DFT results

## GaO2SSb (space group P4mm)
PBEsol results
formation energy: -1.21 eV atom⁻¹

## intermetallic Sr2CaZn3 (space group P4/mmm)
revTPSS results
formation energy: -0.10 eV atom⁻¹

## Cl6Rb2S (space group Fm-3m)
LDA results
formation energy: -1.28 eV atom⁻¹

## SnCl3 (space group R-3)
LDA results
formation energy: -1.01 eV atom⁻¹

## MgCu2SiTe4 (space group I-42m)
LDA results
formation energy: -0.21 eV atom⁻¹

## intermetallic RhCu4Al5 (space group P4/mmm)
HSE06 results
remark: doubtful: it includes the strain energy of another functional's geometry
formation energy: -0.41 eV atom⁻¹

## CaCdHf2O6 (calcium cadmium hafnium oxide) (space group Imm2)
LDA results
remark: doubtful: it includes the strain energy of another functional's geometry
formation energy: -3.32 eV atom⁻¹

## Hg2PbSeTe2 (space group P3m1)
r2SCAN+rVV10 results
formation energy: -0.24 eV atom⁻¹

## intermetallic TiIr2Cu (space group I4/mmm)
TM results
remark: doubtful: it includes the strain energy of another functional's geometry
formation energy: -0.44 eV atom⁻¹

## As2B2GaSb (space group I-4m2)
PET-OMAD-S (machine-learned potential) results
formation energy: 0.13 eV atom⁻¹

## SnSi4C5 (space group I-4)
WC results
remark: doubtful: it includes the strain energy of another functional's geometry
formation energy: -0.01 eV atom⁻¹

## LiSbF6 (space group Fm-3m)
r2SCAN results
formation energy: -2.73 eV atom⁻¹